DFT results

Crystal & Symmetry & System & Theory & Remark & Result \\
\hline
nitrided SiO2 on Si(001) & - & Si dangling bond (backed by three Si, a model of the Pb1 centre) with added F (charge 0; at the interface; nearest its centre are F at 0.8 Å, Si at 0.8 Å and Si at 2.7 Å) in a stack & PBEsol on HSE06 geometries & atoms' shifts narrowly missed their lab check; one small model of the interface & initial-state O 1s binding-energy shift caused by the defect (one atom 3.8 Å from the defect's centre) 0.00 eV; initial-state Si 2p binding-energy shift caused by the defect (one atom 3.8 Å from the defect's centre) 0.01 eV; initial-state O 1s binding-energy shift caused by the defect (one atom 3.9 Å from the defect's centre) 0.03 eV; initial-state O 1s binding-energy shift caused by the defect (one atom 4.0 Å from the defect's centre, the lower in value of 2 sorts there) -0.08 eV; initial-state O 1s binding-energy shift caused by the defect (one atom 4.0 Å from the defect's centre, the higher in value of 2 sorts there) -0.01 eV; initial-state Si 2p binding-energy shift caused by the defect (one atom 4.1 Å from the defect's centre, the lower in value of 2 sorts there) -0.06 eV \\
a Si vacancy with N in place of C beside it near the interface of SiO2 on the polar faces of 4H-SiC & - & 3.2 Å into the 4H-SiC from interface 1, the Si face, (0001), of 4H-SiC against SiO2 & HISS & one site in one model; one charge is only metastable; the defect moves or rebonds away from this site; includes a wider rearrangement of the stack; its rebonding leaves an atom further out short of a bond; a broken-symmetry spin state; the same calculation in HSE06 missed its lab check & transition level above valence band of 4H-SiC (+1/0) -0.33 eV \\
IrO₂ & #136 & vacancy-mediated migration of Y, on the Ir sublattice, in a pair with one Ir vacancy & optB86b-vdW on r2SCAN geometries & the same calculation in r2SCAN missed its lab check; a structure wasn't relaxed in its final electronic state & activation energy of diffusion at a fixed vacancy concentration 4.13 eV \\
SiH2(NEt2)2 adsorbed on Si(111), with one Cl on each top Si atom & - & 0.65 intact molecules per nm² & rev-vdW-DF2//r2SCAN+rVV10 & not checked against measurements; the gap nearly closes, so it's sensitive to the cell and method & adsorption energy (negative if bound) -0.52 eV \\
Hf substituted at the Ta position in non-crystalline Ta₅₀N₃₂O₁₈ & - & sample mean, one value per site & RPBE on r2SCAN geometries & not checked against measurements; a learned potential made the glass; sites were chosen for an easy hop of the host's atom & binding energy to a neighbouring Ta vacancy (positive if they attract) 0.16 eV; barrier to hop into a neighbouring Ta vacancy 0.83 eV; activation energy of the vacancy hop relative to Ta's own (barrier difference less binding) -0.87 eV \\
an extra Ir atom in amorphous Na2Si2O5 & - & charge 0, mean over cells' lowest sites & r2SCAN+rVV10 on r2SCAN geometries & not checked against measurements; a learned potential made the glass & solution energy (against bulk Ir) 3.87 eV; solution energy (against a free Ir atom) -3.71 eV \\
Ir(CH2CHCHCH2)Cp adsorbed on Ir(211) precovered with 7.7 CO per nm² & - & surface cell area 1.82 nm² & r2SCAN+rVV10//rev-vdW-DF2 & the same calculation in rev-vdW-DF2 missed its lab check on clean surfaces & formation energy (against Ir(CH2CHCHCH2)Cp(g)) -3.45 eV; change in adsorption energy from the clean surface (positive if weaker) 1.65 eV \\
amorphous InGaZnO4 with 6.9 OH per nm² & - & surface Ga atom (bonded to 3 O, and to N of the adsorbate; 0.9 Å below the adsorbate-free surface's top heavy atom) beside the adsorbed product of the step O-H* + O-W(NtBu)2(NMe2)* → (O)2W(NtBu)2* + HNMe2 (earlier: W(NtBu)2(NMe2)2 binds at O-H and loses NMe2 as HNMe2), coverage 0.86 per nm² & r2SCAN+rVV10 & one small patch, and a learned potential made the glass; the surface is metastable, as it has a lower form; the product may have lower forms & shortest bond length Ga-O 1.85 Å; longest bond length Ga-O 1.89 Å; bond length Ga-N (to the adsorbate) 1.90 Å \\
zinc-blende InP & - & Si substituting for In complexed with N substituting for P (Si_In–N_P), charge +1, atom: N with 1 Si at 1.79 Å and 3 In at 2.39 Å, part of the defect & r2SCAN ΔSCF & such values missed their lab check; one k-point can split like atoms by about 0.3 eV & core-level N 1s binding-energy shift (relative to N on P's site at charge 0) 0.71 eV; initial-state part of the N 1s shift (relative to N on P's site at charge 0) 0.54 eV; final-state (screening) part of the N 1s shift (relative to N on P's site at charge 0) 0.17 eV \\
adsorbate-free Ta(110) surface & - & ordered monolayer of the alcohol C18H38O (R-OH → RO* + ½ H2, R = octadecyl), 2-molecule cell, 3.72 molecules/nm² & r2SCAN+rVV10 on rev-vdW-DF2 geometries & not checked against measurements & reaction energy per molecule (from the uncoated surface and the gas, negative if favourable) -3.89 eV; work function of the uncoated surface 5.01 eV \\
pristine monoclinic HfO₂(001) & - & etch step *HfF + HF(g) → *HfF-F + H (on 1 O), where F is shared with Hf (HF splitting its H-F bond; once the site has reacted with 1 HF), 1.06 nm² surface cell & rev-vdW-DF2//r2SCAN+rVV10 & not checked against measurements; the surface is metastable, as it has a lower form & adsorption energy before reaction (negative if bound) -0.32 eV; reaction energy (from the separated reactants to the product) -2.29 eV \\
the gas-phase dissociative electron attachment e⁻ + ZrPh(OMe)3 → ZrPh(OMe)2 + OCH3⁻ & - & - & PBE0-D3(BJ)//ωB97X-D3(BJ) & not checked against measurements & thermochemical threshold energy at 0 K 3.49 eV \\